{"compound": "clean TiN(100)", "system": "reaction [C2H5S2]* + MoCl5 → Cl* + [C2H5S2]MoCl4* at a full inhibitor layer of 1,2-ethanedithiol (bound by ethanedithiol → C2H5S2* + ½ H2; 3.4 per nm²), A = 1.78 nm², P = 10 Pa", "method": "transition-state theory on r2SCAN+rVV10", "remark": "not checked against measurements; its electronic state is in doubt; the adsorbed precursor is ionized, so this holds only at about one per cell; the reference layer relaxed to a lower form; with estimated vibrations", "log10(ν / s⁻¹) of the reaction out of the adsorbed state at 400 °C": 10.8, "log10 of the first-order rate constant for reaction of the adsorbed species, in s⁻¹, at 400 °C": 5.4}